DFT results

Compound & Space group & Case & Theory & Remark & Interatomic distance of the most elongated Ta-Al neighbor pair at 30% strain in tension [Å] \\
\hline
TaAl3 & I4/mmm & D022 structure, under a constant hydrostatic tension of 2 GPa, in tension along [001], other stresses relaxed, stress and strain counted from the hydrostatic state & DFT (r2SCAN) & past the first instability in r2SCAN & 3.358 \\